DFT results

CaNiAl (Pbcm), (010) surface, 15.0 Å film by DFT-LDA => electron work function 3.0 eV
NpAsTe (P4/nmm), (100) surface, 6.1 Å film by DFT (PBEsol) => electron work function 4.1 eV
Zr3Ru2Si4 (C2/m), (010) surface, 6.0 Å film by HSE12 => electron work function 4.2 eV
TiNbSb(100) (I4mm), 5.3 Å thick by vdW-DF3-opt2 => electron work function 3.9 eV
Nb$_{4}$Rh(11$\bar{2}$0) (R$\bar{3}$m), 9.1 Å thick by HISS => electron work function 4.5 eV
SrAgCu, (11-20) film, about 11 Å thick, with Au for the outermost Ag by BLYP => electron work function 2.4 eV
Ti$_{3}$Ru$_{4}$Al(100) (I4/mmm), 10.7 Å thick by r2SCAN meta-GGA => electron work function 4.5 eV
Si$_{4}$C(110) (I4$_{1}$/amd), 9.9 Å thick by BEEF-vdW => electron work function 4.7 eV
Au$_{4}$CuGa, (010) slab, ~11 Å slab cut parallel to {001} of the tetragonal parent structure, with Ag occupying the outermost Au sites by HSE06 hybrid DFT (remark: doubtful) => electron work function 4.2 eV
Sr3InAlSi2 (Imm2), (010) surface, 9.5 Å film by DFT (PBEsol) => electron work function 3.2 eV
Hf$_{2}$PbC MAX phase(11$\bar{2}$0), 6.7 Å thick by DFT (PBEsol) => electron work function 3.6 eV
Ba2PtAuAl4, (010) film, about 8 Å thick (on the ordered crystal's own axes), with Sn for the outermost Al by GAM => electron work function 3.6 eV
BaZn$_{2}$Bi$_{2}$(100) (I4/mmm), 10.0 Å thick by DFT (PBEsol) => electron work function 3.7 eV
Sb$_{2}$Te$_{3}$, Pb$_{Sb}$ in a sheet, 25% Pb substitution by LAK (remark: doubtful) => electron work function 5.1 eV
Sr$_{2}$CuFeO$_{3}$S(100) (P4/nmm), 3.8 Å thick by r2SCAN meta-GGA => electron work function 3.4 eV
AuCu$_{5}$(010) (Cmmm), 11.0 Å thick by HSE06 hybrid DFT => electron work function 4.4 eV
NiSb$_{2}$(001) (Pa$\bar{3}$), 12.4 Å thick by r²SCAN+rVV10 => electron work function 4.1 eV
Nb$_{2}$Co$_{3}$Zn$_{2}$(0001) (R$\bar{3}$m), 12.6 Å thick by r2SCAN meta-GGA (remark: doubtful) => electron work function 4.7 eV
Sr$_{2}$Cu$_{3}$O$_{5}$(100) (Cmmm), 5.8 Å thick by HISS => electron work function 4.2 eV
Ta$_{4}$Mn(110) (I4/m), 10.2 Å thick by r2SCAN meta-GGA => electron work function 4.2 eV
BaCaSb (P4/nmm), (101) surface, 12.9 Å film by optB86b-vdW => electron work function 3.3 eV
Mg3Si2, (100) film, about 8 Å thick, with Li for the outermost Mg by r2SCAN meta-GGA => electron work function 3.6 eV
YCu$_{4}$P$_{2}$(001) (P4$_{2}$/mnm), 9.4 Å thick by r²SCAN+SOC => electron work function 4.0 eV
MgGa$_{2}$(110) (I4/mmm), 10.7 Å thick by GAM => electron work function 3.7 eV